reaction MoH2(Cp)* → MoH2* + (Cp)* on Mo/Si-terminated tetragonal MoSi2(110) / rev-vdW-DF2 / breaking Mo-C bond distance at the TS 2.99 Å / absolute value of the transition-state imaginary frequency, frozen slab 57 cm^-1 / total net Bader charge of the adsorbed species in the TS geometry -1.04 e / ZPE difference between transition state and initial state -0.07 eV
reaction Mo(CH2CHCH2)Cp(CO)2* → Mo(CH2CHCH2)Cp(CO)* + CO* on Mo(321) precovered with 10.8 O per nm², 1.67 nm² of surface per periodic cell / rev-vdW-DF2 (remark: the barrier may be far too high, as the path may not begin at the reactant's lowest pose; the saddle has no imaginary mode on a rigid slab) / breaking Mo-C bond distance at the TS 3.37 Å / total net Bader charge of the adsorbed species in the TS geometry -2.12 e / ZPE difference between transition state and initial state -0.17 eV